orthorhombic Mo2VReTe8 (Imm2), (010) biaxial strain, ε = +2% by r2SCAN+rVV10 → average in-plane normal stress (+ tensile, − compressive) 2.849 GPa
stannite Cu2CdGeSe4 (I-42m), (001) biaxial strain, ε = -2% by DFT-PBEsol (remark: doubtful) → average in-plane normal stress (+ tensile, − compressive) -1.424 GPa
orthorhombic PbMgSn3Se2Te3 (Amm2), +1% biaxial strain parallel to (001), zero out-of-plane strain by DFT-PBEsol → average in-plane normal stress (+ tensile, − compressive) 1.307 GPa
tetragonal FePt3 (I4/mmm), (001) biaxial strain, ε = -1.5% by r2SCAN+rVV10 → average in-plane normal stress (+ tensile, − compressive) -4.923 GPa
FePt2Zn (P4/mmm), -1.2% biaxial strain in the (001) plane by SOGGA → average in-plane normal stress (+ tensile, − compressive) -3.340 GPa
tetragonal Lu4CuIn3 (P4/mmm), (001) biaxial strain, ε = +2.4% by DFT-PBEsol → average in-plane normal stress (+ tensile, − compressive) 1.435 GPa
AuRhGeS4 (Imma), -2.25% biaxial strain in the (100) plane by DFT-PBEsol → average in-plane normal stress (+ tensile, − compressive) -3.975 GPa
antiperovskite Ti3AlN, (111) biaxial strain, ε = +3% by SCAN+rVV10 → average in-plane normal stress (+ tensile, − compressive) 6.863 GPa
tetragonal LaNd2SnO (P4/mmm), (001) biaxial strain, ε = +1% by DFT-PBEsol → average in-plane normal stress (+ tensile, − compressive) 1.488 GPa
orthorhombic Nb3SnC (Cmcm), +3% biaxial strain parallel to (100), zero out-of-plane strain by DFT-PBEsol → average in-plane normal stress (+ tensile, − compressive) 9.999 GPa
hexagonal CsSrCO3F (P-6m2), (11-20) biaxial strain, ε = -3% by DFT-PBEsol → average in-plane normal stress (+ tensile, − compressive) -3.211 GPa
rhombohedral HfV3O6 (R-3), -2.4% biaxial strain parallel to (0001), zero out-of-plane strain by DFT-PBEsol → average in-plane normal stress (+ tensile, − compressive) -8.969 GPa
trigonal Zr5SSe9 (P3m1), -3% biaxial strain parallel to (0001), zero out-of-plane strain by rVV10 → average in-plane normal stress (+ tensile, − compressive) -4.368 GPa
FeCo2Ni (I-4m2), +1.6% biaxial strain in the (001) plane by DFT-r2SCAN → average in-plane normal stress (+ tensile, − compressive) 1.715 GPa
ζ′-Au5Sn, +3% biaxial strain parallel to (0001), zero out-of-plane strain by DFT-HSE06 → average in-plane normal stress (+ tensile, − compressive) 6.601 GPa
orthorhombic Al4CO4 (Cmc2_1), +2% biaxial strain parallel to (001), zero out-of-plane strain by DFT-PBEsol → average in-plane normal stress (+ tensile, − compressive) 5.951 GPa
SrRuFeO6 (P-31c), -4.5% biaxial strain in the (0001) plane by DFT-r2SCAN → average in-plane normal stress (+ tensile, − compressive) -12.32 GPa
monoclinic La4Pt2Pd2As3P (C2), (001) biaxial strain, ε = -1% by DFT-PBEsol → average in-plane normal stress (+ tensile, − compressive) -2.882 GPa
cubic RhPtNiGa (F-43m), (110) biaxial strain, ε = +2.25% by DFT-r2SCAN → average in-plane normal stress (+ tensile, − compressive) 5.745 GPa
hexagonal UPt4B (P6/mmm), +1.5% biaxial strain parallel to (11-20), zero out-of-plane strain by DFT-r2SCAN (remark: doubtful) → average in-plane normal stress (+ tensile, − compressive) 5.715 GPa
rhombohedral Cu3Ag3In2 (R-3m), (10-10) biaxial strain, ε = +3% by DFT-PBEsol → average in-plane normal stress (+ tensile, − compressive) 2.693 GPa
hexagonal CaSb (P6_3/mmc), (0001) biaxial strain, ε = +3% by DFT-HSE06 → average in-plane normal stress (+ tensile, − compressive) 2.391 GPa
monoclinic Zn2GaAl (C2/m), (001) biaxial strain, ε = +1.2% by DFT-r2SCAN → average in-plane normal stress (+ tensile, − compressive) 0.818 GPa
monoclinic SnSi3O8 (C2), (001) biaxial strain, ε = +3% by MACE-MPA-0+D3(BJ) (machine-learned potential) → average in-plane normal stress (+ tensile, − compressive) 0.931 GPa
Pt5PdCo6 (Immm), +2.4% biaxial strain in the (001) plane, other dimensions held by PET-OMat-S (machine-learned potential) → average in-plane normal stress (+ tensile, − compressive) 8.608 GPa
monoclinic MnFe4Pt3 (Pm), (001) biaxial strain, ε = -1% by SevenNet-0 (machine-learned potential) → average in-plane normal stress (+ tensile, − compressive) -2.136 GPa
SrCaPt4Sb4 (P4mm), +1.5% biaxial strain in the (001) plane by OFR2 → average in-plane normal stress (+ tensile, − compressive) 1.208 GPa
tetragonal VPd7 (I4/mmm), (110) biaxial strain, ε = +3% by DFT-r2SCAN → average in-plane normal stress (+ tensile, − compressive) 9.035 GPa
trigonal In2AlN2As (P3m1), (0001) biaxial strain, ε = +1% by GAM → average in-plane normal stress (+ tensile, − compressive) 1.435 GPa
orthorhombic CaZrO3 (Pnma), +2.4% biaxial strain in the (010) plane, other dimensions held by DFT-PBEsol → average in-plane normal stress (+ tensile, − compressive) 8.613 GPa
orthorhombic Cu5AuAg2In6Sn2 (Fmm2), +2.4% biaxial strain parallel to (010), zero out-of-plane strain by DFT-r2SCAN → average in-plane normal stress (+ tensile, − compressive) 3.546 GPa
Bi3SbS2Te4 (R3m), -3.6% biaxial strain in the (0001) plane, other dimensions held by r2SCAN+D3(BJ) → average in-plane normal stress (+ tensile, − compressive) -4.356 GPa